| crystal | space group | functional | result |
|---|---|---|---|
| Zn2SiGeSe6 | R3 | r2SCAN+D3(BJ) | density 5.361 g/cm³; mean distance to the nearest neighbour 2.398 Å; lattice constant a 6.364 Å; lattice constant c 18.69 Å; mean distance from Ge to its 6 nearest neighbours 2.553 Å; mean distance from Si to its 6 nearest neighbours 2.472 Å |
| TiSnS2Te2 | P3m1 | r2SCAN+D3(BJ) | density 5.223 g/cm³; mean distance to the nearest neighbour 2.625 Å; lattice constant a 3.737 Å; lattice constant c 12.78 Å; mean distance from the Ti site to its 3 nearest neighbours 2.429 Å |
| HfZr2Pt3Ni3Zn3 | Imm2 | DFT-r2SCAN | density 11.97 g/cm³; mean distance to the nearest neighbour 2.691 Å; lattice constant a 4.411 Å; lattice constant b 13.25 Å; lattice constant c 6.257 Å; mean distance from Hf to its 8 nearest neighbours 2.686 Å |
| PtSnS2Te2 | P3m1 | r2SCAN+D3(BJ) | density 6.931 g/cm³; mean distance to the nearest neighbour 2.642 Å; lattice constant a 3.834 Å; lattice constant c 11.91 Å; mean distance from the Pt site to its 6 nearest neighbours 2.660 Å |
| Ag2GaBSe3S | #1 | DFT-r2SCAN | density 5.583 g/cm³; mean distance to the nearest neighbour 2.187 Å; lattice constant a 5.730 Å; lattice constant b 5.906 Å; lattice constant c 6.441 Å; mean distance from S to its nearest neighbour 1.919 Å |
| Cd2AlPN4 | #31 | DFT-r2SCAN | density 5.835 g/cm³; mean distance to the nearest neighbour 1.828 Å; lattice constant a 6.124 Å; lattice constant b 5.931 Å; lattice constant c 5.309 Å; mean distance from the Al site to its 4 nearest neighbours 1.900 Å |
| ScAlSb2S6 | #160 | r2SCAN+D3(BJ) | density 3.838 g/cm³; mean distance to the nearest neighbour 2.554 Å; lattice constant a 3.732 Å; lattice constant c 54.65 Å; mean distance from the Sc site to its 6 nearest neighbours 2.597 Å |
| AgAuIn4 | #123 | DFT-r2SCAN | density 8.877 g/cm³; mean distance to the nearest neighbour 2.851 Å; lattice constant a 4.659 Å; lattice constant c 6.586 Å; mean distance from the Ag site to its 8 nearest neighbours 2.855 Å |
| SrLa2Al2 | #65 | DFT-PBEsol | density 4.223 g/cm³; mean distance to the nearest neighbour 3.041 Å; lattice constant a 4.279 Å; lattice constant b 16.92 Å; lattice constant c 4.555 Å; mean distance from the Sr site to its 2 nearest neighbours 3.459 Å |
| LaCoGa3 | I4mm | DFT-r2SCAN | density 7.214 g/cm³; mean distance to the nearest neighbour 2.525 Å; lattice constant a 4.281 Å; lattice constant c 10.22 Å; mean distance from the Ga site to its first shell of neighbours 2.386 Å |
| Nb4SiCN2 | #25 | DFT-PBEsol | density 7.426 g/cm³; mean distance to the nearest neighbour 2.267 Å; lattice constant a 2.960 Å; lattice constant b 6.118 Å; lattice constant c 5.430 Å; mean distance from the Nb site to its 6 nearest neighbours 2.336 Å |
| SrCa2SiCl2 | #71 | r2SCAN+rVV10 | density 2.682 g/cm³; mean distance to the nearest neighbour 2.947 Å; lattice constant a 4.269 Å; lattice constant b 6.021 Å; lattice constant c 12.85 Å; mean distance from the Ca site to its 2 nearest neighbours 2.864 Å |